First-principles data

## I4/mmm Pa(101) on P63/mmc Pt2Si3(0001)
r2SCAN+rVV10 results
work of separation: 3.47 J/m2
shortest distance across the interface: 2.82 Å
ΔΦ (Pa relative to Pt2Si3): -0.82 eV